Calculations on a film of orthorhombic RuAs2(010) on tetragonal CuInS2(101), coincidence cell 2 with r²SCAN+rVV10 with HSE06 band edges yield a valence band offset E_v(RuAs2) − E_v(CuInS2) of -0.147 eV and a conduction band offset E_c(RuAs2) − E_c(CuInS2) of -0.338 eV. Calculations on the (11-2) surface of Y2Ga7 in C2/m with r²SCAN yield a γ_surf of 0.77 J/m^2. Calculations on MoSe2 monolayer in contact with PdBi2 with r²SCAN+rVV10 yield an unrelaxed work of separation W_sep of 0.366 J/m^2, a vertical distance between the monolayer and the surface of 3.46 Å, a work function Φ of the contact of 3.81 eV and a VL shift on addition of the two-dimensional layer of 0.428 eV. Calculations on GaSiO3 in P-31m with HSE yield an electron complexity factor (HSE06) of 1, a smallest principal electron effective mass (HSE06) of 0.33 mₑ, a HSE06 electron effective mass along the heaviest direction of 0.48 mₑ, a minimum same-k energy spacing from the lowest conduction band to the next near the conduction band minimum in HSE06 of 1.92 eV, an assured N_v*K* for electrons (HSE06) of 1 and an assured m*_DOS,e (HSE06) of 0.41 mₑ.